Computed values

crystal	symmetry	case	functional	remark	result
Zn4Cu4Ca(1 0 1)	I4/m	11.4 Å film	LDA	-	work function 4.4 eV
Sn2In4Au3	I-4m2	neutral vacancy on the Au sublattice (V_Au) (next to 4 In and 4 Sn), 45-atom cell	rev-vdW-DF2	-	electronic DOS in a window of about ±0.4 eV centered on the Fermi energy 0.386 states/eV per atom
IrPd3Al4	R3	Ga substituting for Al (next to 6 Al, 2 Ir and 5 Pd), 1 in 16	PET-OMat-S (machine-learned potential)	-	energy of substitution 0.6 eV
Al7P3As4	R3m	Ge substituting for Al (site 2 of 7), 1 in 21	PBEsol	-	calculated max. energy gap near EF 0.878 eV; calculated HOMO-LUMO energy gap ΔEHL 0.000 eV
CuPtZr4(1 1 0)	P4/mmm	9.3 Å film	MS-B86bl	-	calculated electronic band gap 0.0 eV
ordered Mg0.4Cd0.6S0.2Te0.8(11-20)	R3m	8.9 Å film	LDA	-	VBM depth below vacuum 5.7 eV
ullmannite-type IrSbSe	P213	-	r2SCAN	doubtful: two programs disagree under PBEsol	extinction coefficient at 589 nm 0.765
K4NiPdTe4	C2/m	-	r2SCAN	-	incompressibility 25 GPa